DFT results

DFT-PBEsol run on LuNbSi (space group No. 129) finished: crystal density = 8.552 g cm⁻³, average nearest-neighbor distance ⟨d_NN⟩ = 2.767 angstrom, a = 3.916 angstrom, c = 7.494 angstrom, ⟨d_NN⟩ (Lu site, 13-fold coordination) = 3.213 angstrom
DFT-PBEsol run on NH4At (space group No. 44), +1% biaxial strain in the (001) plane finished: strain energy E_s = 0.208 meV atom⁻¹, average in-plane stress (σ_xx + σ_yy)/2 (tensile > 0) = 0.205 GPa
r2SCAN+D3(BJ) run on HfSnS2Se2 (space group No. 8), -3% uniaxial strain along [001] finished: longest Sn–neighbour distance in the first coordination sphere = 2.653 angstrom, mean strain normal to the load axis = 0.752 %
DFT-HSE06 run on BaSr5SSe3Te2 (space group No. 8), -2.4% uniaxial strain along [100] finished: longest Ba–neighbour distance in the first coordination sphere = 3.341 angstrom, mean strain normal to the load axis = 0.439 %
DFT-HSE06 run on Al2In2N2PAs (space group No. 25) finished: volume per atom = 17.7 Å³/atom
DFT-r2SCAN run on CdHg3ZnSe5 (space group No. 44), at 2 GPa (remark: doubtful: the gap is so narrow that the bands may be crossed or inverted) finished: theoretical band gap = 0.09 eV
DFT (LDA) run on WPdPt (space group No. 63) finished: formation enthalpy = -0.28 eV per atom
HSE12s run on Mg4SnC2Sb (space group No. 187) finished: volume per atom = 18.0 Å³/atom